DFT results

HSE06 on r2SCAN+rVV10 geometries run on vacancy-compensated Ga-doped Pca2₁ ZrO₂, Ga on 6.25% of cation sites and vacancies on 1.56% of O sites, biaxially strained (0%) (111) film, single Zr₃₀Ga₂O₆₃ SQS, coherent polarization reversal by exchange of the polar and nonpolar spacer layers finished: calculated band gap (at the transition state) = 5.17 eV
HSE06 on r2SCAN+rVV10 geometries run on rock salt ZnO with Na on 25% of the cation sites and Al on 25% of the cation sites, stress-free, one quasi-random Zn24Na12Al12O48 cell (remark: this method missed its lab check) finished: calculated band gap (counting any defect levels) = 3.82 eV
r2SCAN+rVV10 run on vacancy-compensated Sr-doped Pca2₁ Hf₀.₅Zr₀.₅O₂, Sr on 6.25% of cation sites and vacancies on 3.12% of O sites, εxx = εyy = -2% referred to the polar phase's (001) plane, this phase's own lowest-energy orientation, one SQS realization, Hf₁₅Zr₁₅Sr₂O₆₂ (remark: not checked against measurements) finished: calculated band gap (counting any defect levels) = 4.08 eV
PBEsol run on orthorhombic antipolar Hf₀.₅Zr₀.₅O₂ (space group No. 61, Pbca) containing yttrium on 12.5% of its cation sites and charge-balancing oxygen vacancies on 3.12% of its O sites, εxx = εyy = 0% referred to the polar phase's (111) plane, this phase's own lowest-energy orientation, one SQS realization, Hf₁₄Zr₁₄Y₄O₆₂ (remark: not checked against measurements) finished: calculated band gap (counting any defect levels) = 3.76 eV
r2SCAN+rVV10 run on GaN:Mg,Sn (16.7 and 16.7 cat%, respectively), layered hexagonal structure with the layers fixed flat, fully relaxed, single Ga₃₂Mg₈Sn₈N₄₈ SQS (remark: the same calculation in HSE06 missed its lab check) finished: calculated band gap (counting any defect levels) = 0.97 eV
HSE06 on r2SCAN+rVV10 geometries run on GaN (wurtzite), Be content 25% and Zr content 25% of cation sites, 0 GPa, one Ga₂₄Be₁₂Zr₁₂N₄₈ quasirandom supercell, lowest of the unconstrained ferroelectric switching paths found, 48 formula units finished: calculated band gap (at the transition state) = 2.41 eV
HSE06 on r2SCAN+rVV10 geometries run on wurtzite AlN with Hf on 6.25% of the cation sites and compensating vacancies on 2.08% of the cation sites, (0001) film at -1% biaxial strain, one quasi-random Al44Hf3N48 cell, lowest unconstrained path found for polarization reversal in 48 formula units finished: calculated band gap (at the transition state) = 3.84 eV
r2SCAN+rVV10 run on Ag-doped tetragonal (P42/nmc) HfO₂ with Ag on 6.25% of cation sites and compensating vacancies on 4.69% of O sites, fully relaxed, single Hf₃₀Ag₂O₆₁ SQS (remark: not checked against measurements; the tetragonal cell is distorted, and is tetragonal only on average) finished: calculated band gap (counting any defect levels) = 3.04 eV
HSE06 on r2SCAN+rVV10 geometries run on hexagonal wurtzite Al₀.₇₅Sc₀.₂₅N with a cation-site Ti fraction of 8.33% and an anion-site C fraction of 8.33%, fully relaxed, single Al₃₂Sc₁₂Ti₄C₄N₄₄ SQS (remark: this method missed its lab check) finished: calculated band gap (counting any defect levels) = 3.44 eV
HSE06 on r2SCAN+rVV10 geometries run on orthorhombic antipolar Hf₀.₅Zr₀.₅O₂ (space group No. 61, Pbca) containing erbium on 6.25% of its cation sites and charge-balancing oxygen vacancies on 1.56% of its O sites, εxx = εyy = -2% referred to the polar phase's (001) plane, this phase's own lowest-energy orientation, one SQS realization, Hf₁₅Zr₁₅Er₂O₆₃ (remark: not checked against measurements; 4f levels left out) finished: calculated band gap (counting any defect levels) = 5.06 eV
HSE06 run on sulfur-substituted monoclinic Hf₀.₅Zr₀.₅O₂, space group P21/c, with S on 1.56% of anion sites, fully relaxed, single Hf₁₆Zr₁₆O₆₃S SQS (remark: not checked against measurements) finished: calculated band gap (counting any defect levels) = 4.51 eV
HSE06 on r2SCAN+rVV10 geometries run on a bilayer of ZrSSe (Se-Zr-S from the bottom) on ZrSe2 in AbC BcA stacking, sites lettered from the bottom, anions in capitals, strained to a common lattice (remark: not checked against measurements) finished: calculated band gap = 1.01 eV
r2SCAN run on Hf₀.₅Zr₀.₅O₂ in space group Pca2₁ (No. 29), εxx = εyy = -2% referred to the polar phase's (101) plane, this phase's own lowest-energy orientation, one SQS realization, Hf₁₆Zr₁₆O₆₄ (remark: not checked against measurements) finished: calculated band gap = 4.61 eV
HSE06 on r2SCAN+rVV10 geometries run on HfO₂ (orthorhombic, Pca21, polar) with 3.12% of the anions replaced by Se, crossing pathway (O through the cation planes, via Pbcm), uniform ferroelectric switching in a Hf₃₂O₆₂Se₂ supercell at zero stress finished: calculated band gap (at the transition state) = 3.42 eV
r2SCAN+rVV10 run on polar o-Hf₀.₅Zr₀.₅O₂ with 6.25% of the cations replaced by Sn, εxx = εyy = 0% referred to the polar phase's (111) plane, this phase's own lowest-energy orientation, one SQS realization, Hf₁₅Zr₁₅Sn₂O₆₄ (remark: not checked against measurements) finished: calculated band gap (counting any defect levels) = 4.32 eV
DD-PBE0 on r2SCAN+rVV10 geometries run on CaTiO₃-based perovskite alloy with 1 Sr on the Ca sublattice and 1 Hf on the Ti sublattice per 8 formula units, one special quasirandom structure, stress-free, space group P1 (remark: not checked against measurements) finished: calculated band gap = 4.00 eV